First-principles data

## anatase TiO$_2$ (No. 141), nitrogen-on-oxygen substitution next to an yttrium-on-titanium substitution, charge -1, spin 1/2, about C2v symmetry, nucleus: Ti with 5 O at 1.92 to 1.99 Å and 1 N at 1.97 Å, 1.97 Å from the atom with the most spin, mean of 2 alike
DD-PBE0 on HSE06 geometries results
remark: this charge is never the stable one
⁴⁷Ti Fermi contact term a$_{iso}$: 4.46 MHz
⁴⁷Ti anisotropic hyperfine coupling b (A∥ = a + 2b): -0.31 MHz
⁴⁷Ti quadrupolar coupling constant: -9.01 MHz
local spin population from Voronoi analysis: -0.021 electrons